1. PbCdS2 in R-3m, (10-10) surface, 3.5 Å film: SCAN calculated direct band gap 1.044 eV
2. 15R-zinc sulfide, (11-20)-oriented surface, 7.7 Å film: DFT (PBE) calculated direct band gap 2.545 eV [experimental value: bulk ZnS (zincblende, F-43m): band gap = 3.8 eV (direct)]